Ti2Co8CuNi (P-4m2) by PET-OMat-S (machine-learned potential) → energy of mixing from TiCo4Cu and TiCo4Ni in the F-43m structure -0.477 meV/atom